| crystal | space group | system | functional | remark | result | lab value |
|---|---|---|---|---|---|---|
| CuAl<sub>2</sub>O<sub>4</sub> spinel | - | - | MACE-MPA-0 (machine-learned potential) | - | bulk modulus 182 GPa | - |
| fluorite TiO<sub>2</sub> | Fm-3m, #225 | - | revPBE | - | conduction-band effective mass 0.77 m_e | TiO2 (anatase, I41/amd): electron mass = 1 m_e (single crystal) |
| trigonal ScInGaN<sub>3</sub> | P3m1, #156 | - | GGA-PBEsol | without LO-TO splitting | ω<sub>max</sub>(Γ) 617 1/cm | - |
| tetragonal Fe | I4/mmm, #139 | under +3.38% shear between [110] and [001] | GGA-PBEsol | - | density of states N(E) averaged over approximately E<sub>F</sub> ± 0.4 eV 1.341 states/eV per atom; largest local spin magnetic moment μ<sub>spin</sub> 1.632 Bohr magnetons | unstrained Fe (γ (fcc)): ordered moment = 0.7 μB (for Fe, precipitates in fcc copper, 1.5-4.6 K, neutron diffraction) |
| tetragonal Rb<sub>2</sub>ScAgBr<sub>6</sub> | P4/mmm, #123 | P4/mmm configuration, 33% heteroatomic pairs | TPSS | doubtful: it includes the strain energy of another functional's geometry | energy difference ΔE with respect to the Fm-3m ordered configuration 43.89 meV/atom | - |
| tetragonal Zr<sub>2</sub>GeSiO<sub>8</sub> | P-4m2, #115 | -1.5% isotropic strain within the (100) plane | GGA-PBEsol | - | conduction-band effective mass 0.75 m_e | - |
| orthorhombic Ta<sub>2</sub>NbN<sub>3</sub> | Pmc2<sub>1</sub>, #26 | +0.5% isotropic strain within the (100) plane | GGA-PBE | - | density of states N(E) averaged over approximately E<sub>F</sub> ± 0.4 eV 0.124 states/eV per atom; strain energy per atom 1.079 meV/atom; average of the two in-plane principal stresses (tension taken as positive) 3.200 GPa | - |
| orthorhombic TiTaSiGe | Pmm2, #25 | - | r²SCAN | - | volume 15.8 Å³/atom | - |